According to rVV10, AtCl3 (#36) has an average volume per atom of 30.8 A^3/atom.
According to DFT (r2SCAN), La2PtSe (#123) has an E_form of -1.69 eV/atom.
At the SCAN level, CuLa2Sc (#99) (lattice fixed to that of La2ScAg) shows a theoretical VBM–CBM gap of 0.00 eV.
According to r2SCAN+D3(BJ), BaHf3Se8Sr (#8) (remark: doubtful) has a CBM effective mass of 0.60 m0.
At the DFT (r2SCAN) level, LaPdCo4 (Cmmm) shows an E_form of -0.20 eV/atom.
According to hybrid DFT (HSE06), AuBa2Cu2 (#166) has a theoretical VBM–CBM gap of 0.00 eV.
According to HSEsol+SOC, TaV3CN (Imm2) has a theoretical VBM–CBM gap of 0.00 eV.
According to hybrid DFT (HSE06), GeO3Zn ilmenite (+3% (11-20) biaxial strain) has a theoretical smallest direct gap of 4.208 eV.
According to PET-OMat-S (machine-learned potential), SnZr2 (#129) has a highest zone-center phonon frequency of the computed cell of 234.3 1/cm.
At the DFT (r2SCAN) level, F6SrZn2 (#162) (uniaxial strain ε = -1% along [1-100]) shows a unit cell dimension a of 5.274 Å, a lattice parameter c of 5.235 Å, a D_calc of 4.346 g/cm3, a nearest-neighbor distance averaged over all atoms of 2.071 Å, a smallest first-neighbour distance of fluorine of 2.024 Å and a longest F–X distance (X = first-shell neighbor) of 2.033 Å.
At the DFT (PBEsol) level, Ca2SrTe3 (#71) shows an average volume per atom of 32.8 A^3/atom.
At the DFT (r2SCAN) level, VPd2Ni (P4/mmm) (on the lattice of VPd2Au) (remark: without LO-TO splitting) shows a top zone-centre optical mode of 209 1/cm.
At the DFT (r2SCAN) level, Al2BeTe4 (#82) shows a hole effective mass (harmonic mean over directions) of 0.365 m0.
At the DFT (r2SCAN) level, CoCN2 (P63/mmc) shows a frequency of the lowest Γ-point optical mode (negative values denote imaginary frequencies) of 75.53 1/cm.
According to hybrid DFT (HSE06), NbNiRu2 (#123) has a C13 of 236.4 GPa, a C33 of 385.3 GPa, a C44 of 197.4 GPa, a Poisson's ratio νH in the Hill approximation of 0.281, a vL (polycrystal) of 6.602 km s⁻¹ and a vt (polycrystal) of 3.646 km s⁻¹.
At the hybrid DFT (HSE06) level, VIr2Zn (P4/mmm) (at 4 GPa) shows a theoretical VBM–CBM gap of 0.00 eV.